First-principles data

Na₂Ti₆O₁₃ (space group No. 12) was studied in RPBE, where its a equals 15.463 angstrom, its b-axis lattice constant equals 3.777 angstrom, its lattice constant c equals 9.373 angstrom and its lattice parameter β equals 99.70 deg.